## amorphous InGaZnO_x (In/Ga/Zn molar ratio 1/1/4), Zn atom (bonded to 4 O; 3.61 Å from the defect) at interstitial H (charge +1; as a hydroxyl; nearest metals Zn at 2.4 Å, Zn at 2.4 Å, Zn at 2.4 Å, Zn at 2.6 Å and In at 2.7 Å)
r2SCAN meta-GGA results
remark: such values missed their lab check; a learned potential made the glass; includes a lasting rearrangement of the glass
quadrupole coupling C_Q of ⁶⁷Zn: 21.6 MHz
field-gradient asymmetry η: 0.39

## amorphous oxide of Ga and Zn in the atomic ratio 1:5, Zn atom (bonded to 3 O; to 4 O without the defect; 2.02 Å from the defect) at an O vacancy (charge 0; the missing O was bonded to 4 Zn; nearest metals Zn at 1.6 Å, Zn at 1.7 Å, Zn at 1.7 Å, Zn at 2.0 Å and Zn at 3.1 Å)
HSE06 on r2SCAN geometries results
remark: such values missed their lab check; a learned potential made the glass
quadrupole coupling C_Q of ⁶⁷Zn: 38.2 MHz

## amorphous InGaZnO_x (In/Ga/Zn molar ratio 4/1/1), Zn atom (bonded to 5 O; 3.50 Å from the defect) at an O vacancy holding one H (charge -1; as H on metal; the missing O was bonded to 3 In; nearest metals In at 1.4 Å, In at 2.2 Å, In at 2.6 Å, In at 3.6 Å and Ga at 3.8 Å)
LAK on r2SCAN geometries results
remark: such values missed their lab check; a learned potential made the glass; metals trap two of the electrons, and in HSE06 such forms are almost never as stable as charge +1; includes a lasting rearrangement of the glass
quadrupole coupling C_Q of ⁶⁷Zn: 14.8 MHz

## amorphous oxide of In and Zn in the atomic ratio 1:1, Zn atom (bonded to 4 O at 1.92 to 2.03 Å) (the 3rd highest in coupling of 3 such), sample 7, generated by quenching, no defect introduced
HSE06 on r2SCAN geometries results
remark: such values missed their lab check; a learned potential made the glass
quadrupole coupling C_Q of ⁶⁷Zn: -22.1 MHz

## amorphous InGaZnO4 with a low mass density of 5.53 g cm⁻³, Zn atom (bonded to 4 O; 3.24 Å from the defect) at an O vacancy with one H 3.2 Å away (charge -1; as H on metal; the missing O was bonded to 3 In and 1 Ga; the metals nearest to the vacant site are Zn at 1.4 Å, In at 1.8 Å, In at 2.3 Å, Ga at 3.0 Å and Ga at 3.5 Å)
r2SCAN meta-GGA results
remark: such values missed their lab check; a learned potential made the glass; metals trap two of the electrons, and in HSE06 such forms are almost never as stable as charge +1; includes a lasting rearrangement of the glass
quadrupole coupling C_Q of ⁶⁷Zn: -22.0 MHz
field-gradient asymmetry η: 0.27

## amorphous InGaZnO_x (In/Ga/Zn molar ratio 2/1/3), Zn atom (bonded to 4 O; to 5 O without the defect; 2.41 Å from the defect) at an O vacancy (charge 0; the missing O was bonded to 3 In and 1 Zn; nearest metals In at 2.2 Å, In at 2.3 Å, Zn at 2.4 Å, Zn at 3.2 Å and Zn at 3.2 Å)
r2SCAN meta-GGA results
remark: such values missed their lab check; a learned potential made the glass; it may ionize in a larger cell; includes a lasting rearrangement of the glass
quadrupole coupling C_Q of ⁶⁷Zn: 19.8 MHz
field-gradient asymmetry η: 0.77

## amorphous oxide of Ga and Zn in the atomic ratio 2:1, Zn atom (bonded to 3 O at 1.86 to 1.90 Å), sample 8, generated by quenching, no defect introduced
r2SCAN meta-GGA results
remark: such values missed their lab check; a learned potential made the glass
quadrupole coupling C_Q of ⁶⁷Zn: 58.2 MHz
field-gradient asymmetry η: 0.16

## amorphous oxide of Ga and Zn in the atomic ratio 1:1, Zn atom (bonded to 4 O; 3.53 Å from the defect) at interstitial H (charge -1; as a hydroxyl; nearest metals Zn at 2.4 Å, Ga at 2.5 Å, Ga at 2.6 Å, Zn at 2.6 Å and Ga at 2.9 Å)
r2SCAN meta-GGA results
remark: such values missed their lab check; a learned potential made the glass; metals trap two of the electrons
quadrupole coupling C_Q of ⁶⁷Zn: 24.4 MHz
field-gradient asymmetry η: 0.08

## amorphous InGaZnO_x (In/Ga/Zn molar ratio 3/1/2), Zn atom (neighbours O at 2.00, 2.03, 2.07, 2.08 and 2.08 Å; nearest metal Zn at 2.95 Å; 2.66 Å from the defect) at interstitial H (charge +1; as a hydroxyl; nearest metals Zn at 2.4 Å, Zn at 2.5 Å, Zn at 2.7 Å, Zn at 2.8 Å and Ga at 3.1 Å)
HSE06 on r2SCAN geometries results
remark: such values missed their lab check; a learned potential made the glass
quadrupole coupling C_Q of ⁶⁷Zn: -17.1 MHz
field-gradient asymmetry η: 0.67

## amorphous oxide of In and Zn in the atomic ratio 1:5, Zn atom (bonded to 5 O at 1.89 to 2.46 Å), sample 4, generated by quenching, no defect introduced
HSE06 on r2SCAN geometries results
remark: such values missed their lab check; a learned potential made the glass
quadrupole coupling C_Q of ⁶⁷Zn: -20.9 MHz

## amorphous oxide of In and Zn in the atomic ratio 1:3, Zn atom (bonded to 3 O; to 4 O without the defect; 4.00 Å from the defect) at an O vacancy holding one H (charge +1; as H on metal; the missing O was bonded to 1 In and 3 Zn; nearest metals In at 1.8 Å, Zn at 2.1 Å, Zn at 2.2 Å, Zn at 2.2 Å and In at 3.3 Å)
LAK on r2SCAN geometries results
remark: such values missed their lab check; a learned potential made the glass
quadrupole coupling C_Q of ⁶⁷Zn: 41.9 MHz

## amorphous oxide of In and Zn in the atomic ratio 2:1, Zn atom (bonded to 4 O at 1.91 to 2.06 Å) (the lower in coupling of 2 such), sample 5, generated by quenching, no defect introduced
r2SCAN meta-GGA results
remark: such values missed their lab check; a learned potential made the glass
quadrupole coupling C_Q of ⁶⁷Zn: -22.3 MHz
field-gradient asymmetry η: 0.08

## amorphous InGaZnO_x (In/Ga/Zn molar ratio 1/3/6), Zn atom (bonded to 4 O at 1.90 to 2.15 Å), sample 5, generated by quenching, no defect introduced
r2SCAN meta-GGA results
remark: such values missed their lab check; a learned potential made the glass
quadrupole coupling C_Q of ⁶⁷Zn: 26.5 MHz
field-gradient asymmetry η: 0.53

## amorphous InGaZnO_x (In/Ga/Zn molar ratio 5/1/6), Zn atom (bonded to 3 O and 1 H; to 4 O without the defect; 1.71 Å from the defect) at an O vacancy holding one H (charge -1; as H on metal; the missing O was bonded to 1 In, 1 Ga and 2 Zn; nearest metals Ga at 1.5 Å, Zn at 1.9 Å, In at 2.0 Å, Zn at 2.7 Å and Zn at 2.8 Å)
LAK on r2SCAN geometries results
remark: such values missed their lab check; a learned potential made the glass; it may ionize in a larger cell; metals trap two of the electrons, and in HSE06 such forms are almost never as stable as charge +1
quadrupole coupling C_Q of ⁶⁷Zn: 40.9 MHz

## amorphous oxide of Ga and Zn in the atomic ratio 5:1, Zn atom (bonded to 5 O; 2.47 Å from the defect) at an O vacancy (charge 0; the missing O was bonded to 1 Ga and 2 Zn; nearest metals Ga at 1.5 Å, Zn at 1.6 Å, Zn at 2.5 Å, Ga at 3.2 Å and Ga at 3.5 Å)
LAK on r2SCAN geometries results
remark: such values missed their lab check; a learned potential made the glass
quadrupole coupling C_Q of ⁶⁷Zn: 29.0 MHz

## amorphous InGaZnO_x (In/Ga/Zn molar ratio 5/1/3), Zn atom (bonded to 4 O; 2.80 Å from the defect) at an O vacancy holding one H (charge +1; as H on metal; the missing O was bonded to 2 In and 2 Zn; nearest metals In at 1.9 Å, Zn at 2.0 Å, Zn at 2.4 Å, In at 2.6 Å and Ga at 3.5 Å)
LAK on r2SCAN geometries results
remark: such values missed their lab check; a learned potential made the glass
quadrupole coupling C_Q of ⁶⁷Zn: 25.3 MHz